First-principles data

Task: estimate the ωB97X-D3(BJ) result for the gas-phase ligand-exchange reaction TaF₅ + GeH₄ → TaHF₄ + GeH₃F.
Answer: distance between the newly bonded Ta and H atoms in the first product 1.75 angstrom, Mayer's bond order for the new tantalum-hydrogen bond in the first-listed product 0.98, charge on Ta in the first product from Hirshfeld population analysis 0.94 e, interatomic distance R(Ge-F) of the newly created bond in the second product 1.75 angstrom, Ge-F Mayer BO (bond formed, product 2) 0.92 and charge on the germanium centre in the second product by Hirshfeld partitioning 0.41 e